First-principles data

According to DFT (r2SCAN), DyV6Sn6 (P6/mmm) has a Dy 5d electron count per atom (filled states) of 2.5, a DOS-weighted average of E − EF over occupied Dy 5d states of -2.32 eV, a V 3d electron count per atom (filled states) of 4.0, a DOS-weighted average of E − EF over occupied V 3d states of -1.40 eV, a Sn 5s electron count per atom (filled states) of 1.4 and a DOS-weighted average of E − EF over occupied Sn 5s states of -7.66 eV.